single O atom inserted into amorphous W4N, in one cell, at the highest saddle of the easiest endless path, with nearby atoms W 1.93, W 1.95, W 2.16, W 2.19 Å away, without zero-point energy | r2SCAN (remark: not checked against measurements; for H in metallic glasses such barriers are mostly above the measured ones; a learned potential made the glass) | activation energy of permeation (per atom, from triplet O2 gas) -0.47 eV | activation energy of diffusion 1.95 eV
single Cl atom inserted into amorphous Ti37Al27C36, in one cell, at the highest saddle of the easiest endless path, with nearby atoms Al 2.22, Al 2.26, Ti 2.35, Al 2.54 Å away, without zero-point energy | r2SCAN (remark: not checked against measurements; for H in metallic glasses such barriers are mostly above the measured ones; a learned potential made the glass) | activation energy of permeation (per atom, from Cl2 gas) 1.94 eV
single N atom inserted into amorphous WSi2, in one cell, at the highest saddle of the easiest endless path, with nearby atoms Si 1.75, Si 1.77, W 1.98 Å away, without zero-point energy | PBEsol on rescaled r2SCAN geometries (remark: not checked against measurements; for H in metallic glasses such barriers are mostly above the measured ones; a learned potential made the glass) | activation energy of permeation (per atom, from N2 gas) 1.19 eV | activation energy of diffusion 2.23 eV